Calculated properties

Compound, Space group, Case, Theory, Remark, Result, experiment
WMo, Cmmm, dilute Lu solute, r2SCAN meta-GGA, -, Lu solution energy E_sol 1.00 eV; enthalpy of dissolution per Lu atom at saturation 1.00 eV; change in crystal volume on incorporating a single lutetium impurity 5.3 Å3; E_bind(Lu–vac) 0.45 eV, -
rhombohedral VRbF6, #148, -, r2SCAN meta-GGA, -, volume per atom 15.1 Å³/atom, -
AcCoO3, Imma, -, r2SCAN+U, -, net magnetic moment μ 0.40 μ_B/atom, -
orthorhombic MoO3, #63, -, HSE06 hybrid DFT, -, ρ 4.20 g/cm3, MoO3 (Pnma): density 4.69 g/cm³ (298 K)
Ta7V7MoPoO40, Cm, -, r2SCANh, -, ΔE_f -2.66 eV/atom, -
monoclinic Mo2NbO8F, #11, -, r2SCAN+rVV10, -, ρ 4.81 g/cm3; formation energy with respect to competing phases 38 meV atom⁻¹; cohesive energy 5.93 eV/atom, -
Zn2(NH2)F3, Pmn21, -, HSE06 hybrid DFT, -, net magnetic moment μ 0.00 μ_B/atom, -
orthorhombic ZnMgS2, #33, -, DD-RSH-CAM with spin-orbit coupling, -, calculated band-gap energy 4.88 eV, -
tetragonal PbCa4Sr2SiO2, #139, -, r2SCAN meta-GGA, -, ρ 4.29 g/cm3; formation energy with respect to competing phases 58 meV atom⁻¹; cohesive energy 4.13 eV/atom; N(E_F) 0.01 per eV per atom, -
Mo2Be3Si, P4332, -, r2SCAN meta-GGA, -, ΔE_f -0.38 eV/atom, -
trigonal Bi3Mg4(0001) surface, #164, -, r2SCAN+rVV10, -, E_surf 0.25 J m⁻², -
tetragonal Sn5In2Ru8Ta3K2, #115, -, r2SCAN+rVV10, -, net magnetic moment μ 0.00 μ_B/atom, -
rhombohedral Al3WSc2(11-20) surface, #166, -, r2SCAN meta-GGA, -, E_surf 1.82 J m⁻², -
In15NbMo8O48, Cmm2, -, r2SCANh, the magnetic order is undecided, net magnetic moment μ 0.02 μ_B/atom, -
tetragonal CuSrN, #123, -, HSE06 hybrid DFT, -, calculated band-gap energy 0.00 eV, -
monoclinic MoHf4MgN6, #12, -, r2SCAN meta-GGA, -, ρ 11.41 g/cm3; cohesive energy 6.76 eV/atom; N(E_F) 0.092 per eV per atom, -
cubic SnIn4Se3S, #205, -, r2SCAN+rVV10, -, ΔE_f -0.62 eV/atom, -
Ir2Te3Se3, Pmn21, -, r2SCAN+rVV10, -, ΔE_f -0.32 eV/atom, -
tetragonal AlGaNa2Se4, #121, -, HSE06 hybrid DFT, -, ΔE_f -1.06 eV/atom, -
cubic Zn3Ni12Si, #229, -, r2SCAN meta-GGA, -, net magnetic moment μ 0.30 μ_B/atom, -
orthorhombic AlSbO4, #18, -, r2SCAN+rVV10, -, shear modulus 128 GPa; Young modulus 323 GPa, -
monoclinic Th8BiBa22TlS56, #8, -, r2SCAN+rVV10, -, net magnetic moment μ 0.00 μ_B/atom, -
triclinic Sc7Y3O14, #1, -, r2SCAN meta-GGA, -, calculated band-gap energy 0.00 eV, -
monoclinic Sn2HfMg2Se8, #12, -, HSE06 hybrid DFT, -, calculated lowest direct bandgap 0.72 eV, -